Computed values

When Li2SrCaMg2Si2N6 in C2 is calculated with hybrid DFT (HSE06), the volume is 11.9 Å³/atom. We ran HISS on the (010) surface of Ca4AgCuN2 in Amm2 (3.5 Å film) and found that its ionization energy is 2.59 eV. When Hf3ZnO in Cmcm is calculated with vdW-DF-C09, the density of states within about 0.2 eV of the Fermi level is 0.608 states/eV per atom. When ZrNbB2 in #5 is calculated with r2SCAN+SOC, the density of states within about 0.4 eV of the Fermi level is 0.375 states/eV per atom. We ran DFT (PBEsol) on a 2D sheet of PtSSe (remark: doubtful) and found that its ionization energy is 5.79 eV. We ran HISS on In2GaTe2Se in #107 and found that its density of states within about 0.2 eV of the Fermi level is 0.380 states/eV per atom. When a neutral Ta-on-Fe antisite defect (Ta_{Fe}) in TiTaFeCo in #216 (32-atom supercell) is calculated with r2SCAN+rVV10 (remark: doubtful), the net spin moment of the cell is 12.74 μB. We ran r2SCAN+D3(BJ)-ATM on the (110) surface of Pt2Pd in #139 (slab thickness = 5.9 Å) and found that its work function is 5.46 eV.